First-principles data

DFT-PBE gives the (100) face of Ca2Au2Pb (P4/mbm) (film thickness 11.7 Å) (remark: doubtful: it includes the strain energy of another functional's geometry) a surface energy of 0.74 J/m2.
MACE-MPA-0 (machine-learned potential) gives the (110) face of chalcopyrite ZnSnP2 (film thickness 6.0 Å) a surface energy of 0.67 J/m2.
DFT-r2SCAN gives the (100) surface of GaAlTeO6 (P-421m) (9.1 Å film) a surface energy of 1.53 J/m2.
DFT (LDA) gives the (001) face of TiO2 (Pnma) (film thickness 13.6 Å) (remark: doubtful: it includes the strain energy of another functional's geometry) a surface energy of 1.06 J/m2. When TiO2 (rutile, P42/mnm) is measured, the mean surface energy is 2.2 J/m² (calorimetry).
DFT-PBE predicts that the (110) surface of CrAu4 (I4/m) (9.2 Å film) has a surface energy of 1.02 J/m2.
DFT-r2SCAN predicts that the (11-20) face of LaYO3 (P-3m1) (film thickness 5.6 Å) (remark: doubtful: the cell's symmetry or starting geometry may have kept it from a lower structure) has a surface energy of 1.32 J/m2.
DFT-PBE predicts that the (10-11) face of Rb2O (R-3m) (film thickness 18.2 Å) has a surface energy of 0.16 J/m2.
DFT-r2SCAN predicts that the (100) face of IrCoNiSi6 (I4mm) (film thickness 3.9 Å) (remark: doubtful: it includes the strain energy of another functional's geometry) has a surface energy of 1.54 J/m2.